Computed values

a-SiO₂ (4.1 Si-CH₃/nm²), surface Si atom (bonded to 3 O, and to F of the adsorbate; 1.6 Å below the adsorbate-free surface's top heavy atom) beside reacted NF3 (split into CH3F2N (with CH3 from the slab, with no bond to the surface) and F (on Si)), coverage 0.69 per nm²; r²SCAN ΔSCF on r²SCAN+rVV10 geometries (remark: its lab check passed, but had no case like this; one small patch, and a learned potential made the glass; other products may be lower); Si 2p3/2 XPS binding energy referred to the vacuum level of the surface before adsorption and calibrated to a single measured peak: 108.54 eV; Si 2p3/2 BE shift from the substrate signal: 0.46 eV; initial-state component of the Si 2p3/2 binding energy shift with respect to the substrate line: 0.19 eV; final-state term of ΔEB(Si 2p3/2) relative to the substrate peak: 0.27 eV
SiH3(NMe2) adsorbed on amorphous HfO2 with 6.7 F per nm², coverage 0.84 per nm², intact; rev-vdW-DF2//r²SCAN+rVV10 (remark: not checked against measurements; one small patch, and a learned potential made the glass; the surface is metastable, as it has a lower form); adsorption energy E_ads (negative = exothermic): -1.13 eV
ion-pair production in the gas phase (e + BH(CO) → B(CO)⁺ + H⁻ + e); r²SCAN-D4//ωB97X-D3(BJ) (remark: not checked against measurements); Eth (thermochemical, 0 K): 13.14 eV
fluorite CeO₂, Ta substituting for Ce, with the pure elements as reservoirs; r²SCAN with HSE06 band edges (remark: not checked against measurements); E_form (EF at midgap): 1.38 eV; energetically most favorable charge state, Fermi level halfway between VBM and CBM: 1 e
YSi in Cmcm, N in an interstitial position; r²SCAN + defect scattering theory (remark: not checked against measurements); orientationally averaged specific residual resistivity (dilute limit): 38.9 μΩ cm per at.%; specific residual resistivity along the a axis (dilute limit): 61.0 μΩ cm per at.%; residual resistivity increase per at.% of defects along [010], dilute limit: 45.7 μΩ cm per at.%; residual resistivity increase per at.% of defects along [001], dilute limit: 9.97 μΩ cm per at.%
initially bare Al(111), after adsorbing 10.9 O per nm², removal of one surface atom as Al(g), 0.83 nm² cell; RPBE//r²SCAN+rVV10 (remark: not checked against measurements; an upper bound); ΔE_rem (minimum over sites found, any ligands supplied by the surface): 4.66 eV
tungstenite (WS₂) in P6₃/mmc, K substituting for W; G₀W₀@r²SCAN + r²SCAN+rVV10 relaxation energies (remark: not converged with the cell's size; not checked against measurements); acceptor level (0/−) above Ev: 0.38 eV
interstitial La atom in phosphosilicate glass with P/Si ratio 1/8, charge 0, mean over cells' lowest sites; DFT (r2SCAN) (remark: this method missed its lab check; the glass is a bond-switching model); nearest-neighbor distance of La: 2.19 angstrom
low-density a-InGaZnO₄ model with ρ = 5.24 g·cm⁻³, In atom (bonded to 6 O; 3.96 Å from the defect) at interstitial H (charge -1; as a hydroxyl; nearest metals Zn at 2.5 Å, Ga at 2.5 Å, In at 2.6 Å, In at 2.7 Å and Zn at 3.0 Å); LAK on r²SCAN geometries (remark: such values missed their lab check, which had only other elements; a learned potential made the glass; metals trap two of the electrons, and in HSE06 such forms are almost never as stable as charge +1; includes a lasting rearrangement of the glass); ¹¹⁵In NMR quadrupolar coupling parameter C_Q: -234 MHz
reaction 1/2 [RhCl(CO)2]2(g) + 1/3 NH3(g) → Rh(s) + 2 CO(g) + 1/6 N2(g) + HCl(g); CCSD(T) with measured sublimation enthalpies; enthalpy of reaction at 298 K: 1.03 eV
β-Ga₂O₃, C substituting for O paired with N substituting for O, charge +3, on the O site with 3 Ga at 1.84 to 1.94 Å, atom: N with 1 C at 1.29 Å and 2 Ga at 1.97 to 2.06 Å, part of the defect; PBEsol ΔSCF on r²SCAN geometries (remark: such values missed their lab check); N 1s binding energy minus that of nitrogen substituting for oxygen in charge state -1: 3.38 eV
gaseous RhCp(CO)2, name: dicarbonyl(cyclopentadienyl)rhodium; binary-encounter-Bethe (BEB) theory on Hartree-Fock orbitals with an ωB97M-V threshold (remark: not checked against measurements; Hartree-Fock's electronic state may differ from DFT's); electron-impact TICS at 8 eV: 0.0803 Å²; electron-impact TICS at 10 eV: 0.537 Å²; electron-impact TICS at 12 eV: 1.35 Å²; electron-impact TICS at 15 eV: 2.98 Å²; electron-impact TICS at 20 eV: 6.53 Å²; electron-impact TICS at 30 eV: 12.8 Å²
Ir in Fm-3m, Ag_Ir at the unstable stacking fault along the 1/6[11-2] slip path on (111); DFT (r2SCAN) (remark: not checked against measurements); ΔE_seg (site adjacent to the fault plane, nearest position, negative = segregation favored): -0.323 eV; Δγ per 1% of sites (dilute random solution estimate): -11.1 mJ/m²
O vacancy near the amorphous Al₂O₃/β-Ga₂O₃(-201) interface, 3.1 Å into the β-Ga2O3 from interface 2, at a site bonded to 3 Ga; hybrid DFT (HSE06) (remark: one site in one model; this method missed its lab check); Fermi contact coupling of 69Ga at the atom carrying the most spin, charge state +1: 2564.9 MHz
the reaction Ru(C6H6)(chd)* → Ru(cyclo[CCHCHCHCHCH])(chd)* + H* on Ru(0001) precovered with 1.3 C6H6 per nm², 1.59 nm² cell, chd: 1,3-cyclohexadiene; RPBE//rev-vdW-DF2 (remark: the barrier may be too high, as the path starts above the reactants' lowest state; the clean surface's cell may differ in width); ΔEa,app (covered − clean), with gas-phase reference states: 0.55 eV
Ta₃Ca₂Na₂O₁₀ in I4/mmm, r2SCAN structure; r²SCAN with spin–orbit coupling + Boltzmann transport with a constant mean free path (remark: not checked against measurements); transverse orbital magnetoresistance Δρ/ρ at Bλ = 100 T nm (averaged over three axes): 0.95 %; transverse orbital magnetoresistance Δρ/ρ at Bλ = 1000 T nm (averaged over three axes): 61 %; longitudinal orbital MR ratio [ρ(B) − ρ(0)]/ρ(0) at Bℓ = 100 T nm, three-axis mean: 0.010 %; longitudinal orbital MR ratio [ρ(B) − ρ(0)]/ρ(0) at Bℓ = 1000 T nm, three-axis mean: 0.26 %